When the clean (110) surface of GaAs following HCl adsorption to a coverage of 8.9 molecules/nm² (1.35 nm² slab cell) is calculated with r2SCAN+rVV10 (remark: a rebuilt layer, which a real surface needn't reach; from a provisional projection), the average Cl–Ga ICOHP of added Cl bonded to 1 Ga is -6.54 eV and the avg. Cl-Ga bond order from ICOBI, added Cl on 1 Ga is 0.87.